Na5CuO2S (No. 123), substitutional Ag on the Cu site, sublattice concentration 1/4 by PBEsol+D3(BJ) (remark: doubtful: it includes the strain energy of another functional's geometry) → ΔE_sub 0.67 eV
Pd4NiCu3 (No. 123), substitutional Li on the Cu site (site 2 of 3), sublattice concentration 1/12 by GGA-PBEsol → ΔE_sub -0.66 eV